SbBi3 (space group Im-3m) was studied in LAK, where its electronic density of states near the Fermi level (within about 0.2 eV) equals 0.574 states/eV per atom.
W2B3 (space group Imm2) ((100)-plane biaxial strain: +1%) was studied in DFT-PBEsol, where its electronic density of states near the Fermi level (within about 0.2 eV) equals 0.265 states/eV per atom, its E_strain equals 3.994 meV atom⁻¹ and its average in-plane normal stress (+ tensile, − compressive) equals 6.674 GPa.
ZrNbW (space group Imma) (same cell size and shape as ZrVW) was studied in DFT-PBEsol, where its electronic density of states near the Fermi level (within about 0.2 eV) equals 0.848 states/eV per atom.
cubic SrMoO3 (space group Pm-3m) was studied in DFT-r2SCAN, where its electronic density of states near the Fermi level (within about 0.2 eV) equals 0.364 states/eV per atom, its modulus of rigidity (Hill average) equals 90.75 GPa, its E_Hill equals 236.7 GPa, its C11 equals 377.0 GPa, its C12 equals 113.2 GPa and its C44 equals 70.38 GPa. Experiment gives it a shear modulus of 70 GPa (cubic perovskite).
La2Ni3ZnSb4 (space group P-4m2) was studied in OFR2 (remark: doubtful: the average over energy may be far from the value at the Fermi level itself, and can even change the other way), where its electronic density of states near the Fermi level (within about 0.2 eV) equals 0.396 states/eV per atom.
Y4SnTe4 (space group C2/m) ((100)-plane biaxial strain: -1.5%) was studied in DFT-PBEsol, where its electronic density of states near the Fermi level (within about 0.2 eV) equals 0.174 states/eV per atom, its E_strain equals 3.528 meV atom⁻¹ and its average in-plane normal stress (+ tensile, − compressive) equals -1.133 GPa.
Within DFT-PBEsol, SrCaCu2As2 (space group P-3m1) (-0.75% uniaxial strain along [0001]) is found to have an electronic density of states near the Fermi level (within about 0.2 eV) of 0.109 states/eV per atom, an E_strain of 0.386 meV atom⁻¹ and a uniaxial stress (tension positive) of -0.559 GPa.
Within AM05, Mg2Y3Sn (space group P-3m1) ((0001)-plane biaxial strain: +2.4%) is found to have an electronic density of states near the Fermi level (within about 0.2 eV) of 0.759 states/eV per atom.
Within v2-sregTM, CuNi3Au3In3 (space group P3m1) is found to have an electronic density of states near the Fermi level (within about 0.2 eV) of 0.454 states/eV per atom.
Within DFT-HSE06, TaNb2Si3Ge3 (space group C2) is found to have an electronic density of states near the Fermi level (within about 0.2 eV) of 0.312 states/eV per atom.
HfSSe (space group P63mc) (same cell size and shape as ReSSe) was studied in optB88-vdW, where its electronic density of states near the Fermi level (within about 0.2 eV) equals 0.813 states/eV per atom.
Within SOGGA, FePt4Ni4 (space group I4/mmm) is found to have an electronic density of states near the Fermi level (within about 0.2 eV) of 0.955 states/eV per atom, a spin polarization near EF of -26.85 % and a maximum spin magnetic moment on a single atom of 2.974 μ_B.
NiAgSn2 (space group P21/m) (same cell size and shape as NiCuSn2) was studied in DFT-HSE06, where its electronic density of states near the Fermi level (within about 0.2 eV) equals 0.271 states/eV per atom.
SrMgAg5 (space group I-4m2) ((001)-plane biaxial strain: +1%) was studied in DFT-PBEsol, where its electronic density of states near the Fermi level (within about 0.2 eV) equals 0.388 states/eV per atom, its E_strain equals 1.656 meV atom⁻¹ and its average in-plane normal stress (+ tensile, − compressive) equals 1.337 GPa.
Co3Pd (space group Imm2) was studied in WC, where its electronic density of states near the Fermi level (within about 0.2 eV) equals 0.901 states/eV per atom, its ⟨vF⟩ equals 3.386 10⁵ m/s, its spin polarization near EF equals -68.21 % and its maximum spin magnetic moment on a single atom equals 1.783 μ_B.
Fe4Ir2GaGe (space group P-4m2) was studied in HSEsol, where its electronic density of states near the Fermi level (within about 0.2 eV) equals 0.287 states/eV per atom, its spin polarization near EF equals 5.13 % and its maximum spin magnetic moment on a single atom equals 3.320 μ_B.